DFT results

the learned potential PET-MAD, at its own relaxed structure and not DFT's gives Y7Si3 in P63mc an equilibrium volume predicted by a machine-learned interatomic potential of 26.89 Å3/atom, a formation energy from a machine learning potential at its own optimized geometries of -0.626 eV per atom and a MLIP energy above competing phases (MLIP-relaxed structures) of 13 meV/atom.
r²SCAN+rVV10 gives Zn3HfS5 in Pm a net spin moment of 0.00 Bohr magnetons per atom.
r²SCAN predicts that ScNbTcIn in I-4m2 has a density ρ of 7.81 g cm⁻³, an E_coh of 4.65 eV per atom and a DOS(E_F) of 0.694 per eV per atom.
r²SCAN+rVV10 predicts that ZnScInSe4 in C2/c has a ΔE vs. competing phases of 13 meV/atom.
r²SCAN+rVV10 gives FeIn2Se3S in P63/mmc a formation energy per atom of -0.57 eV per atom.
r²SCAN+rVV10 gives the BiRuO4(110) surface in C2 an E_surf of 0.85 J/m².
r²SCAN+U gives CdNiRhO4 in Imma a net spin moment of 0.14 Bohr magnetons per atom.
r²SCAN gives PrZn3GaN4 in P21/m (non-spin-polarized) (remark: 4f levels left out) a computed energy gap of 1.28 eV.
r²SCAN+rVV10 predicts that Zn3O2(CO3) in C2 (no spin) has an average volume per atom of 10.3 Å3/atom.
r²SCAN predicts that HfW2O6 in P21/c has an average volume per atom of 11.4 Å3/atom.
PBEsol+DMFT at 600 K with a fixed double counting predicts that FePd2Al3 in P-3m1 (double counting: fixed, bands: pbesol, kelvin: 600) has a magnetic-ion contribution to the states at the poorer edge of the DMFT gap (0 if there is no gap or a wide band sets it) of 0.00 %.
r²SCAN gives the RbAu(10-11) surface in P63/mmc an E_surf of 0.04 J/m².
r²SCAN+U predicts that CuTiF6 in P-1 has a formation energy per atom of -2.97 eV per atom.
r²SCAN gives CaCr6Sn in Pmma a computed energy gap of 0.09 eV.
r²SCAN+rVV10 predicts that Cu2Mo2Te5 in P-3 has a density ρ of 7.39 g cm⁻³, a ΔE vs. competing phases of 48 meV/atom, an E_coh of 3.82 eV per atom and a DOS(E_F) of 0.10 per eV per atom.
r²SCAN+DMFT at 600 K, paramagnetic gives Sr2RuNbO6 in I4122 (double counting: following, bands: r2scan, kelvin: 600) a band gap of the paramagnetic state from DMFT of 0.0 eV.
r²SCAN gives Ba2OsO3N in Cmcm a density ρ of 8.20 g cm⁻³, a ΔE vs. competing phases of -7 meV/atom, an E_coh of 5.59 eV per atom and a DOS(E_F) of 0.25 per eV per atom.
r²SCAN predicts that ZrTaN3 in R-3 has a computed minimum vertical gap between the valence and conduction bands of 2.05 eV.
r²SCAN gives LaMoN3 in C2/c a density ρ of 5.63 g cm⁻³, a ΔE vs. competing phases of -10 meV/atom and an E_coh of 5.89 eV per atom.
r²SCAN+rVV10 gives Ag2Bi3Te6 in R-3m (non-spin-polarized) an average volume per atom of 30.5 Å3/atom.
r²SCAN+DMFT at 600 K with a fixed double counting, paramagnetic gives Fe7Co3Al10 in P4/mmm a band gap of the paramagnetic state from DMFT of 0.0 eV, a largest instantaneous local magnetic moment along one axis from DMFT of 1.87 μ_B and a largest persistent on-site moment along one axis in the paramagnetic DMFT solution of 1.08 μ_B.
r²SCAN gives In3Mo8O8 in P63/m a density ρ of 7.68 g cm⁻³, an E_coh of 5.23 eV per atom and a DOS(E_F) of 0.245 per eV per atom.
r²SCAN gives the MnFe8(110) surface in I4/mmm a WF of 4.64 eV.
r²SCAN gives V3In2Sn5 in P-1 a maximum magnetic moment on an individual atom of 2.08 μ_B, a magnetisation μ_0M of 0.00 T and an absolute value of the spin polarization at E_F of 0.00 %.